DFT results

Within r2SCAN+rVV10, an isolated Li atom on unsupported graphene with a carbon divacancy (remark: this method missed its lab check) is found to have an E_bind at the most favourable binding site, free-atom reference, positive when bound of 2.43 eV, a transition-state energy relative to the isolated atom, for passage through the sheet of -1.05 eV, a ΔE at the most stable site vs. bulk Li of -0.81 eV, a formation energy of the pass-through transition state, referenced to bulk Li of 0.57 eV, an energy change from an adatom on the pristine sheet to the most stable site of -1.05 eV and a relative energy of the pass-through transition state (zero: adatom on pristine sheet) of 0.33 eV.
Within B2GP-PLYP-D3(BJ)//ωB97X-D3(BJ), gaseous MoOF2⁻ (doublet, anion of: difluorooxomolybdenum) is found to have an electronic energy of the quartet relative to the doublet of 0.44 eV.
Within PBEsol, polar orthorhombic (Pca21) HfO2 ((101) film at -3% in-plane biaxial strain, single-domain switching, cross-plane oxygen motion through Pbcm) (remark: not checked against measurements) is found to have a ΔEsw (switching barrier) of 134.8 meV per formula unit and a switched charge density along c divided by two (Ps) of 66.1 μC/cm².
Within scalar-relativistic r2SCAN, a two-atom system of uncharged As and Sb in free space (lowest-energy state found, zero impact parameter, as a function of c.m. collision energy) (remark: not checked against measurements) is found to have a distance of closest approach at 1000 eV of 0.660 Å and a distance of closest approach at 3000 eV of 0.4682 Å.
The reaction O-H* + BCl3 → O-BCl2* + HCl (first ligand exchange) on amorphous InGaZnO4 with a surface OH density of 6.9 nm⁻² (lateral cell size 1.16 nm²) was studied in HSE06-D3(BJ)//r2SCAN+rVV10 (remark: not checked against measurements; one patch of a glass that a learned potential made), where its overall reaction energy at the most favourable site found (isolated reactants → isolated products) equals -1.35 eV.
A Si atom (bonded to 1 O at 1.68 Å and 3 Si at 2.38 to 2.59 Å; 1.4 Å from the defect's centre; 0.4 Å into the Si0.75Ge0.25 from the interface) at an O vacancy (charge 0; 0.7 Å into the amorphous SiO2 from the interface) in a stack of SiO2 on Si0.75Ge0.25(001) strained to Si was studied in HSE06 ΔSCF (remark: atoms' shifts narrowly missed their lab check; one small model of the interface; the alloy is an ordered stand-in; the frozen core made Si's shifts 12% too large in test molecules), where its Si 2p CLS vs. the same atom with the defect absent equals -0.43 eV.
Within PBEsol, C interstitial at the 1/2⟨111⟩ edge dislocation in cubic W (Im-3m, No. 229) (b = 1/2⟨111⟩, line direction ⟨112⟩, slip plane (110), defect spacing of 7.7 Å along the line) (remark: the same calculation in r2SCAN missed its lab check) is found to have a dislocation binding energy Eb (Eb > 0 means attraction) of 2.06 eV.
The As–vacancy pair (As_Si–V_Si) in Si (total magnetization (μB): 0 for q = +1, 1 for q = 0) was studied in HISS (remark: other motions may carry the capture; such barriers missed their lab check, and real ones can be far lower), where its Marcus barrier for electron capture in charge state +1 equals 1.22 eV.
Within PBEsol, V_O-mediated N_O diffusion in tetragonal GeO2 (path: the lowest for long-range travel, charge +1) (remark: a rival form or path lies close; not checked against measurements) is found to have a ΔP_min, lowest principal value of the transition-state elastic dipole tensor less the orientational average of the ground-state one (P > 0 for expansion) of -9.3 eV, a second-largest eigenvalue of the migration dipole tensor P_sad − ⟨Pgs⟩, ground state averaged over its orientations, positive sign for dilation of 3.3 eV and a largest principal value of the saddle-point elastic dipole tensor relative to the orientationally averaged ground-state dipole tensor (positive for lattice expansion) of 8.9 eV.
Within r2SCAN, tetragonal palladium mercury arsenide Pd5HgAs (P4/mmm, No. 123) (DFT-r2SCAN optimised crystal structure) is found to have a G/A (ballistic) across (001) of 0.579 ×10¹⁵ S/m², a G/A (ballistic) across (100) of 0.507 ×10¹⁵ S/m², a G/A (ballistic) across (110) of 0.556 ×10¹⁵ S/m², a G/A (ballistic) across (101) of 0.540 ×10¹⁵ S/m² and a G/A (ballistic) across (111) of 0.549 ×10¹⁵ S/m².
Within optB88-vdW//r2SCAN+rVV10, the reaction AcOH → OAc* + H* (by O-H scission; AcOH = acetic acid) on Cu2O(100) model of the Cu native oxide, with 5.6 bridging OH sites per nm² (slab cell with a surface area of 1.43 nm²) (remark: not checked against measurements) is found to have a reaction energy from the separated reactants to the adsorbed products of -0.43 eV.
Within r2SCAN+rVV10, the (11-20)-oriented 180° domain wall in Al0.583Sc0.417N with the wurtzite structure ((11-20) armchair IDB, one 240-site random-alloy cell) is found to have an average bond length of Al in the domain interior of 1.915 Å, an average bond length of Sc in the domain interior of 2.096 Å, a mean Al bond length at the domain wall of 1.912 Å and a mean Sc bond length at the domain wall of 2.111 Å.
Within r2SCAN-D4//PBE0-D3(BJ), the gas-phase reaction CH3CH2CHCH2 → CH2CHCH2 + CH3 is found to have a ΔHr(T = 298 K) of 271.9 kJ/mol.
wurtzite Al0.75Sc0.25N with Si on 6.25% of the cation sites and compensating vacancies on 2.08% of the cation sites ((0001) film at -1% biaxial strain, one quasi-random Al32Sc12Si3N48 cell) was studied in PBEsol (remark: the same calculation in r2SCAN+rVV10 missed its lab check), where its basal-plane high-frequency permittivity ε∞,11, 3 ∥ c equals 5.20 and its ε∞ (E ∥ c) equals 5.47.
Cu on the Mo site in hexagonal molybdenum phosphide MoP (P-6m2, No. 187) (rich limits from the elemental reference phases or the onset of spontaneous vacancy formation, neglecting secondary compound phases) was studied in RPBE on r2SCAN geometries (remark: not checked against measurements), where its Cu impurity formation energy in the Mo-rich limit, referenced to bulk Cu equals 2.28 eV and its Cu impurity formation energy in the P-rich limit, referenced to bulk Cu equals 1.02 eV.
Within RPBE + dilute-defect thermodynamics, tetragonal intermetallic Re2Al (I4/mmm, No. 139) (0.2 at% Re above stoichiometry) (remark: the same calculation in r2SCAN missed its lab check on diffusion in compounds) is found to have a Q_eff for basal-plane diffusion via Al vacancies at 300 °C, E_f + Em of 4.70 eV, a total effective activation energy Q for diffusion perpendicular to the c axis by the Al antisite/vacancy defect pair at 300 °C, sum of formation and migration terms of 6.80 eV and a total effective activation energy Q for diffusion perpendicular to the c axis by the Re antisite/vacancy defect pair at 300 °C, sum of formation and migration terms of 4.66 eV.
Sr2Au6Zn3 (R-3c) (r2SCAN structure) was studied in LAK, where its ρ₀λ product along a (constant mean free path approximation) equals 19.0 ×10⁻¹⁶ Ω m², its ρ₀λ product along c (constant mean free path approximation) equals 17.6 ×10⁻¹⁶ Ω m² and its product of bulk resistivity and electron mean free path ρ0λ (constant λ, conductivity averaged over directions) equals 18.5 ×10⁻¹⁶ Ω m².
Within PBE0-D3(BJ)/SMD//B3LYP-D4, the aqueous cleavage of the Si-N bond of Si(NH2)3-NH2 (a cluster model of silicon nitride) by NH2OH (by its O) (3 further explicit waters, etchant at 1 mol/L, associative path) (remark: this method missed its lab check; the change with temperature is unreliable; ωB97M-V's Si-N barriers are far below those from measured etch rates) is found to have a per-bond log10 TST rate (rate in s⁻¹) for 1 M etchant at T = 80 °C of 2.5.
gaseous Pt(PF3) (name: (trifluorophosphine)platinum) was studied in ωB97X-D3(BJ), where its zero-point vibrational energy equals 0.295 eV, its lowest harmonic frequency equals 204 cm-1 and its max. harmonic vib. freq. equals 933 cm-1.
Within transition-state theory with Eckart tunneling on ωB97M-V//ωB97X-D3(BJ), the gas-phase reaction HfI4 + SiH(NH2)3 → HfHI3 + SiI(NH2)3 (second reactant: a molecular model of a hydride on nitride; surface modeled: silicon nitride) (remark: not checked against measurements; in ωB97M-V at 300 °C it's limited by the products' separation, so only an upper bound; another of the model's groups binds in the highest saddle, which may lie too low; overstated, as the saddle lies below the reactants) is found to have a decadic logarithm of the fraction of reactive collisions in the infinite-pressure limit at 100 °C of -11.1, a decadic logarithm of the fraction of reactive collisions in the infinite-pressure limit at 200 °C of -8.4, a decadic logarithm of the fraction of reactive collisions in the infinite-pressure limit at 300 °C of -6.8 and a decadic logarithm of the fraction of reactive collisions in the infinite-pressure limit at 400 °C of -6.3.
Within one-shot HSE06 on r2SCAN+rVV10 orbitals and geometries, a t-ZrO2 (101) slab in vacuum (P42/nmc, 6 cation layers) (indexed on a 3.6 × 3.6 × 5.2 Å cell, bare, doped with 1 Ti for Zr per 45 Å² cell, dopants in the second cation layer) (remark: not checked against measurements; the k-mesh can miss a band edge) is found to have an E_vac − E_VBM at the surface closest to the dopants of 7.86 eV, an ionization potential on the side away from the dopants of 7.85 eV, an electron affinity χ on the dopant side of 2.66 eV, a far-side electron affinity of 2.65 eV and a computed energy gap (counting any surface states) of 5.20 eV.
an extra Al atom in amorphous Zn2SiO4 (charge +1, mean over cells' lowest sites) was studied in r2SCAN (remark: this method missed its lab check; a learned potential made the glass; charge or spin leaves the guest in some cells), where its nearest-neighbor distance of Al equals 1.71 Å.
Within r2SCAN on r2SCAN+rVV10 geometries, a Cl atom (bonded to Al and 2 Ru of the surface) of reacted SiH2Cl2 (split into ClSi (on Ru), 2 × H (on Ru) and Cl (on Al and Ru)) on bare RuAl(110) (coverage 1.00 per nm²) (remark: other products may be lower) is found to have a net Bader charge of the chlorine atom in the ground state of -0.63 e, an atoms-in-molecules (AIM) charge on Cl with the core vacancy present and its charge counted of -0.11 e and a Bader electron gain ΔN of the adsorbate in response to core ionization (overestimates the transferred charge) of 0.57.
Within r2SCAN, antipolar o-Hf0.5Zr0.5O2 (Pbca) with Si substituted at 6.25% of the cation sites (epitaxial constraint: polar phase (001), biaxial strain 0%, orientation of lowest energy for this phase, 1 SQS, Hf15Zr15Si2O64) (remark: not checked against measurements; the monoclinic phase is strongly distorted) is found to have an energy relative to the monoclinic film of 72.1 meV per formula unit.
one Zn atom on defect-free freestanding single-layer 1T-TiS2 was studied in rev-vdW-DF2 on r2SCAN+rVV10 geometries (remark: the same calculation in r2SCAN+rVV10 missed its lab check), where its E_bind at the most favourable binding site, free-atom reference, positive when bound equals 0.63 eV and its transition-state energy relative to the isolated atom, for passage through the sheet equals 1.50 eV.
the gas-phase dissociation ScH(NHMe)2 → Sc(NHMe)2 + H was studied in PBE0-D3(BJ)//ωB97X-D3(BJ) (remark: not checked against measurements), where its bond strength (BDE, 0 K) equals 3.02 eV.
Within harmonic transition-state theory on optB88-vdW//rev-vdW-DF2, breakdown of CHCHC(O)CHCHCCH already adsorbed on molybdenum (110) into CHCHC(O)CHCHC* and CH* (remark: the same calculation in rev-vdW-DF2 missed its lab check on barriers) is found to have a log10 k_fwd (s⁻¹) at 200 °C of 6.1, a log10 k_fwd (s⁻¹) at 300 °C of 7.3, a log10 k_fwd (s⁻¹) at 400 °C of 8.2 and a log10 of the reverse rate constant in s⁻¹ at 300 °C, per site at unit coverages of 2.1.
The 12 non-hydroxyl O atoms (those within 4 Å of the defect) at interstitial H (charge -1; as a hydroxyl; nearest metals Ga at 2.3 Å, Ga at 2.6 Å, Ga at 2.7 Å, In at 2.8 Å and Ga at 3.1 Å) in amorphous In-Ga oxide (In:Ga = 1:2) was studied in r2SCAN (remark: not checked against measurements; a learned potential made the glass; metals trap two of the electrons, and in HSE06 such forms are almost never as stable as charge +1; includes a lasting rearrangement of the glass; without the cell's charged background, about 0.2 eV higher per unit of positive charge), where its mean O 1s ΔBE (initial state, same atoms, defective minus defect-free) equals 0.05 eV.
aqueous Ge-Si scission with OH⁻ as the etching species (GeH3-SiH3 cluster for SiGe) (direct mechanism with no adduct intermediate, 3 additional explicit waters, etchant concentration 1 mol/L) was studied in PBE0-D3(BJ)/SMD//B3LYP-D4 (remark: this method missed its lab check; the change with temperature is unreliable; ωB97M-V's barriers for Ge and SiGe are far above those from measured etch rates), where its per-bond log10 TST rate (rate in s⁻¹) for 1 M etchant at T = 80 °C equals -5.2.
Within transition-state theory with Eckart tunneling on PW6B95-D3(BJ)//ωB97X-D3(BJ), the gas-phase protolysis WH2Cp2 + CH3OH → WH(CH3O)Cp2 + H2 (remark: the same calculation in ωB97M-V missed its lab check on rates) is found to have a log10 of the bimolecular rate constant in cm³/(molecule·s) at 100 °C (high-pressure limit) of -44.6, a log10 of the bimolecular rate constant in cm³/(molecule·s) at 200 °C (high-pressure limit) of -38.3, a log10 of the bimolecular rate constant in cm³/(molecule·s) at 300 °C (high-pressure limit) of -34.0 and a log10 of the bimolecular rate constant in cm³/(molecule·s) at 400 °C (high-pressure limit) of -31.0.
The reaction S-S + HF → S-F + H-S of one molecule with one S-S bond in GeS2 in the amorphous state (at one 2.05 Å bond picked as typical, with the attacked S bonded to 1 S and 1 Ge, and the leaving S to 2 S at an angle of 107° to the bond) was studied in r2SCAN+rVV10 (remark: a learned potential made the glass; other bonds change too; the highest of 2 saddles; a higher saddle may lie on the way), where its ZPE of the transition state minus that of the free gas and the empty glass equals -0.06 eV.
the gas-phase reaction TaCl4(NHiPr) → TaHCl4 + HN=CMe2 was studied in PBE0-D3(BJ) (remark: not checked against measurements), where its 298 K reaction enthalpy equals 199.0 kJ/mol and its entropy of reaction, ΔS_rxn (T = 298 K, P = 1 bar) equals 175 J/(mol K).